Calculated properties

Task: estimate the PBE result for FeCo2Pt [P4/mmm].
Answer: largest atomic moment 2.85 μB, magnetisation 1.53 T, size of the spin polarisation at Fermi level 63 % and lead of parallel spins over the best other order 110 meV per magnetic atom

Task: estimate the r2SCAN result for LiMn3CrO8 [R3m].
Answer: largest atomic moment 2.52 μB, magnetisation 0.00 T and lead of parallel spins over the best other order -9 meV per magnetic atom

Q: What does r²SCAN+U give for Ni7Ti2O11 [C2/m] (remark: the magnetic order is undecided)?
A: The largest atomic moment is 1.66 μB, the magnetisation is 0.12 T and the lead of parallel spins over the best other order is -85 meV per magnetic atom.

Task: estimate the r²SCAN+U result for Cs5Co2O7 [Fmmm].
Answer: largest atomic moment 2.84 μB, magnetisation 0.03 T and lead of parallel spins over the best other order -300 meV per magnetic atom